Computed values

reaction 1/2 [RhCl(PF3)2]2(g) → Rh(s) + 2 PF3(g) + 1/2 Cl2(g) / optB88-vdW//rev-vdW-DF2 (remark: this method missed its lab check, putting depositions too far uphill) / electronic energy of reaction 1.97 eV / ΔG$_{rxn}$ (200 °C, each gas at 1 bar) 0.31 eV / ΔG$_{rxn}$ (300 °C, each gas at 1 bar) 0.00 eV / ΔG$_{rxn}$ (400 °C, each gas at 1 bar) -0.30 eV
reaction Mo((CH3)3CN)2(N(CH3)2)2(g) + 24 N2O(g) → Mo(s) + 12 CO2(g) + 15 H2(g) + 26 N2(g) / rev-vdW-DF2 (remark: this method missed its lab check, putting depositions too far uphill) / electronic energy of reaction -48.20 eV / ΔG$_{rxn}$ (200 °C, each gas at 1 bar) -70.31 eV / ΔG$_{rxn}$ (300 °C, each gas at 1 bar) -74.07 eV / ΔG$_{rxn}$ (400 °C, each gas at 1 bar) -77.90 eV
reaction 9 AlH3(N(CH3)3)(g) + Co2(CO)8(g) → Co2Al9(s) + 9 N(CH3)3(g) + 8 CO(g) + 27/2 H2(g) / optB88-vdW//rev-vdW-DF2 (remark: this method missed its lab check, putting depositions too far uphill) / electronic energy of reaction 4.43 eV / ΔG$_{rxn}$ (200 °C, each gas at 1 bar) -8.87 eV / ΔG$_{rxn}$ (300 °C, each gas at 1 bar) -11.42 eV / ΔG$_{rxn}$ (400 °C, each gas at 1 bar) -13.98 eV
the reaction Ru(tmm)(CO)3(g) + 3 [AlH(CH3)2]2(g) → RuAl6(s) + CH3C(CH2)CH3(g) + 3 CO(g) + 2 H2(g) + 12 CH3(g), tmm: trimethylenemethane / optB88-vdW//rev-vdW-DF2 (remark: this method missed its lab check, putting depositions too far uphill) / electronic energy of reaction 22.87 eV / ΔG$_{rxn}$ (200 °C, each gas at 1 bar) 12.47 eV / ΔG$_{rxn}$ (300 °C, each gas at 1 bar) 10.56 eV / ΔG$_{rxn}$ (400 °C, each gas at 1 bar) 8.67 eV
the reaction 8/3 Ti(CH3)Cl3(g) + 10/3 Al(CH3)3(g) → TiAl2(s) + 5/3 TiCl4(g) + 4/3 Al(CH3)2Cl(g) + 10 CH3(g) / optB88-vdW//rev-vdW-DF2 (remark: this method missed its lab check, putting depositions too far uphill) / electronic energy of reaction 16.64 eV / ΔG$_{rxn}$ (200 °C, each gas at 1 bar) 11.57 eV / ΔG$_{rxn}$ (300 °C, each gas at 1 bar) 10.67 eV / ΔG$_{rxn}$ (400 °C, each gas at 1 bar) 9.80 eV
the reaction PtCl2(CO)2(g) + Si2H6(g) → PtSi(s) + SiCl2(g) + 2 CO(g) + 3 H2(g) / r2SCAN+rVV10//rev-vdW-DF2 (remark: this method missed its lab check, putting depositions too far uphill) / electronic energy of reaction -0.41 eV / ΔG$_{rxn}$ (200 °C, each gas at 1 bar) -3.01 eV / ΔG$_{rxn}$ (300 °C, each gas at 1 bar) -3.50 eV / ΔG$_{rxn}$ (400 °C, each gas at 1 bar) -3.99 eV
reaction Cu(acac)2(g) + 7/2 [AlH(CH3)2]2(g) → CuAl(s) + Al(acac)(CH3)2(g) + AlH2(acac)(g) + 4 Al(CH3)3(g) + 5/2 H2(g), acac: acetylacetonate / optB88-vdW//rev-vdW-DF2 (remark: this method missed its lab check, putting depositions too far uphill) / electronic energy of reaction -2.26 eV / ΔG$_{rxn}$ (200 °C, each gas at 1 bar) -5.24 eV / ΔG$_{rxn}$ (300 °C, each gas at 1 bar) -5.81 eV / ΔG$_{rxn}$ (400 °C, each gas at 1 bar) -6.37 eV
reaction Ru(CH2CHCHCH2)(PhEt)(g) + 12 NH3(g) → Ru(s) + 12 HCN(g) + 20 H2(g), PhEt: ethylbenzene / rev-vdW-DF2 (remark: this method missed its lab check, putting depositions too far uphill) / electronic energy of reaction 25.45 eV / ΔG$_{rxn}$ (200 °C, each gas at 1 bar) 8.66 eV / ΔG$_{rxn}$ (300 °C, each gas at 1 bar) 6.12 eV / ΔG$_{rxn}$ (400 °C, each gas at 1 bar) 3.52 eV